Within r²SCAN, Ca2Ga3LaPdPt2 (Amm2) (6 GPa) is found to have a volume of 19 Å³ per atom. Within rVV10, C8H10ClN3O (P-1) (0.5 GPa) (remark: without LO-TO splitting) is found to have a top optical phonon of 3437 cm⁻¹. Within EAM (force field), Ta6Ni7 (R-3m) is found to have a shear modulus (Hill average) of 51.98 GPa, a Young's modulus (Hill average) of 140.9 GPa, an elastic constant C11 of 249.7 GPa, an elastic constant C12 of 131.9 GPa, an elastic constant C13 of 104.5 GPa and an elastic constant C33 of 284.0 GPa. Within N12-SX, Se2Te4W3 (P-6m2) (+1% equibiaxial strain in (0001)) is found to have a calculated smallest direct gap of 0.553 eV.